We ran ωB97X-D3(BJ) on gaseous Zr(NMe2)3(OSiH3)⁻ (doublet, anion of: tris(dimethylamido)(siloxo)zirconium) (remark: the ion is at best metastable) and found that its Hirshfeld charge on Zr is 0.53 e, its min. Hirshfeld charge, single NMe2 ligand is -0.37 e, its maximum Hirshfeld charge among the dimethylamido ligands is -0.35 e, its Hirshfeld charge on the siloxo ligand is -0.48 e, its Hirshfeld spin density on Zr is 0.76 and its net Hirshfeld spin per N(CH3)2 fragment is 0.07.